r2SCAN predicts that Nb₃Se₃S [P6₃/m] has a shear elastic modulus of 51 GPa and a Young's modulus of 128 GPa.

r2SCAN gives Ti₄VSi₃ [I4/mcm] a shear elastic modulus of 93 GPa and a Young's modulus of 235 GPa.

r2SCAN gives Al₁₁O₁₅N [P1] a shear elastic modulus of 128 GPa and a Young's modulus of 322 GPa.

r2SCAN gives Ca₁₂V₇MoO₃₂ [P1] a shear elastic modulus of 33 GPa and a Young's modulus of 89 GPa.

r2SCAN+rVV10 predicts that AgGa₁₅Se₄₀ [P1] has a shear elastic modulus of 13 GPa and a Young's modulus of 32 GPa.

r2SCAN+rVV10 predicts that Cu₂CdSiTe₃S [Cm] has a shear elastic modulus of 25 GPa and a Young's modulus of 66 GPa.

r2SCAN+rVV10 predicts that Cu₂ZnGeTeSe₃ [Cm] has a shear elastic modulus of 29 GPa and a Young's modulus of 75 GPa.

r2SCAN predicts that Y₂Ag₇ [Cmcm] has a shear elastic modulus of 28 GPa and a Young's modulus of 75 GPa.

r2SCAN predicts that Heusler DyPd₂Sn has a shear elastic modulus of 23 GPa and a Young's modulus of 66 GPa.

r2SCAN+rVV10 gives Ba4OF6 [P42/nmc] a shear elastic modulus of 20 GPa and a Young's modulus of 55 GPa.

r2SCAN predicts that Y₃Ni₆Zn₅ [Immm] has a shear elastic modulus of 40 GPa and a Young's modulus of 107 GPa.

r2SCAN+U+rVV10 gives Ca₆MoO₈ [Fm3̄m] a shear elastic modulus of 74 GPa and a Young's modulus of 182 GPa.

r2SCAN gives Ti2Co3Pt3 [Pmmm] a shear elastic modulus of 119 GPa and a Young's modulus of 301 GPa.

r2SCAN gives Sc₂Ni₃Si [P6₃/mmc] a shear elastic modulus of 85 GPa and a Young's modulus of 216 GPa.

r2SCAN gives Mn₅Ga [Cmmm] a shear elastic modulus of 54 GPa and a Young's modulus of 134 GPa.

r2SCAN predicts that ThTaN₃ [Pnma] has a shear elastic modulus of 141 GPa and a Young's modulus of 358 GPa.